First-principles data

compound; symmetry; system; method; lowest optical phonon at the zone centre (negative if imaginary) [cm⁻¹]
MnSiO3 (manganese(II) metasilicate); R-3; biaxial ε∥ = +1.6%, (0001) plane; rigid-ion Morse (force field); 153.2